DFT results

Crystal & Symmetry & Case & Theory & Remark & Result \\
\hline
CoRhSnZn & F$\bar{4}$3m, no. 216 & (110) face, slab thickness = 6.4 Å & DFT-HSE06 & doubtful & spin polarization near the Fermi level 22.08 % \\
CCeCr$_2$Si$_2$ & P4/mmm, no. 123 & neutral carbon interstitial, 24-atom supercell & rMS-RPBEl & - & spin polarization near the Fermi level 7.94 %; total spin magnetic moment of the cell 5.948 Bohr magnetons; largest local magnetic moment (spin contribution) 1.041 Bohr magnetons \\
FeCoAs4 & P2/m & Pb substituting for As (next to 1 As, 2 Co and 1 Fe), 1 in 16 & OFR2 & - & spin polarization near the Fermi level 12.33 %; total spin magnetic moment of the cell 1.003 Bohr magnetons; largest local magnetic moment (spin contribution) 0.310 Bohr magnetons \\
FeGa$_3$Mg$_2$ & P6$_3$/mmc, no. 194 & (10$\bar{1}$0) face, slab thickness = 4.5 Å & DFT-r2SCAN & doubtful & spin polarization near the Fermi level 7.46 % \\
MoS$_8$Sn$_2$V & P3m1, no. 156 & - & r²SCAN+D3(BJ) & doubtful: the average over energy may be far from the value at the Fermi level itself, and can even change the other way & spin polarization near the Fermi level 28.32 % \\
Co$_3$NiTi$_2$ & R$\bar{3}$m, no. 166 & molybdenum replacing titanium, on 1 of 8 sublattice sites & DFT-HSE06 & - & spin polarization near the Fermi level -29.62 %; total spin magnetic moment of the cell 14.46 Bohr magnetons; largest local magnetic moment (spin contribution) 1.954 Bohr magnetons \\
Fe3SnC & Pm-3m & In substituting for Sn, 1 in 8 & DFT-HSE06 & - & spin polarization near the Fermi level -29.96 %; largest local magnetic moment (spin contribution) 2.039 Bohr magnetons \\
Cu$_7$Ni$_5$ & Pmm2, no. 25 & neutral nickel vacancy (site 4 of 5), 48-atom supercell & vdW-DF2 & doubtful: the result may owe much to the strain of another method's geometry & spin polarization near the Fermi level -9.91 %; total spin magnetic moment of the cell 2.277 Bohr magnetons; largest local magnetic moment (spin contribution) 0.247 Bohr magnetons \\
Co$_2$GaIr & F$\bar{4}$3m, no. 216 & (110) face, slab thickness = 4.1 Å & HSE12s & doubtful & spin polarization near the Fermi level 14.91 % \\
B$_{12}$Tb & Fm$\bar{3}$m, no. 225 & - & DFT-r2SCAN & doubtful: differences from other cells or methods may come from unequal k-meshes, smearings or other settings & spin polarization near the Fermi level -74.64 % \\
CoPtZn$_2$ & Fm$\bar{3}$m, no. 225 & (110) face, slab thickness = 6.2 Å & HSE03 & doubtful & spin polarization near the Fermi level -3.09 % \\
MnNiS$_4$ & C2/m, no. 12 & nanosheet, 2 monolayers & DFT-r2SCAN & doubtful & spin polarization near the Fermi level 5.03 % \\